DFT results

1. Cs$_2$RbMnF$_6$ (space group I4/mmm): PBE+U largest on-site spin moment 3.820 μ_B
2. MnWSb$_2$ (space group P$\bar{3}$m1), under 3 GPa pressure: DFT-PBEsol largest on-site spin moment 2.689 μ_B
3. Ca$_2$NiReO$_6$ (space group I4/m): PBE+U largest on-site spin moment 1.800 μ_B
4. MgVOF3 (space group C2221): PBE+U largest on-site spin moment 1.940 μ_B
5. Eu2Mo2Ni15 (space group R-3m): PBE+U largest on-site spin moment 6.680 μ_B
6. ruthenium tribromide (RuBr$_3$), freestanding sheet: DFT-r2SCAN largest on-site spin moment 0.721 μ_B
7. H$_2$PbRu$_2$As$_2$O$_{10}$ (space group C2/m): revPBE (remark: not the ground state) largest on-site spin moment 0.609 μ_B
8. K$_2$MnNiF$_6$ (space group R3m): PBE+U largest on-site spin moment 4.650 μ_B
9. Cs$_3$CoBr$_5$ (space group I4/mcm), AFM, alternating (101) planes: rSCAN largest on-site spin moment 2.499 μ_B
10. NiCu$_4$Sn (space group P6$_3$mc): DFT-PBE largest on-site spin moment 0.000 μ_B
11. CoGe (space group Pm-3m), on the lattice of RuGe: DFT-HSE06 largest on-site spin moment 1.423 μ_B
12. RbMnOF$_3$ (space group Pbam): PBE+U largest on-site spin moment 3.730 μ_B
13. FePtGe2 (space group P21), -2.4% biaxial strain in the (001) plane: WC largest on-site spin moment 1.596 μ_B
14. SrPbCrNbO6 (space group F-43m): PBE0 largest on-site spin moment 2.806 μ_B
15. CsCl-type CuZr: DFT-r2SCAN (remark: doubtful) largest on-site spin moment 0.418 μ_B
16. MnP-type iron(III) phosphide (space group Pnma), +3% (010) biaxial strain, out-of-plane dimension fixed: DFT-PBEsol largest on-site spin moment 0.692 μ_B, E(ε) − E(0) 32.84 meV atom⁻¹, average in-plane stress (tensile positive) 15.08 GPa [lab value: unstrained FeP (Pnma): ordered moment 0.37 μB (for Fe, 4.2 K, Fe II site)]